First-principles data

Formula  Symmetry  System  Theory  Remark  ²⁷Al nuclear quadrupole coupling constant (NQCC) [MHz]  Spin-up minus spin-down electron count in the atom's Voronoi cell [electrons]
alpha-Al2O3  R-3c  Sb on Al's site, charge -3, spin 1/2, about C1 symmetry, nucleus: Al with 6 O at 1.86 to 2.06 Å, 2.75 Å from the atom with the most spin  r2SCAN on HSE06 geometries  this charge is never the stable one  4.20  0.095